Au$_{2}$SiTe$_{3}$ [Cmc2$_{1}$]; HSE06+D3; volumetric mass density: 7.088 g cm⁻³; mean nearest-neighbour distance: 2.536 Å; lattice constant a: 12.69 Å; cell length b: 8.605 Å; c lattice constant: 6.906 Å; average distance from the Te site to its first coordination shell: 2.556 Å
Ca2Ru4Ge2AsP [Amm2]; DFT-r2SCAN; volumetric mass density: 6.988 g cm⁻³; mean nearest-neighbour distance: 2.520 Å; lattice constant a: 5.916 Å; cell length b: 5.910 Å; c lattice constant: 9.999 Å; average distance d$_{avg}$ from As to the 5 nearest atoms: 2.464 Å